HSE06 hybrid DFT run on La2Pd5Ge2 [P4/mmm], neutral La vacancy (12-fold site), 36-atom cell, from the pure elements (remark: doubtful: it includes the strain energy of another functional's geometry) finished: formation energy = 4.55 eV